CuAlGaSe4 (I-4) was studied in DFT (PBEsol), where its density of states within about 0.2 eV of the Fermi level equals 0.681 states/eV per atom.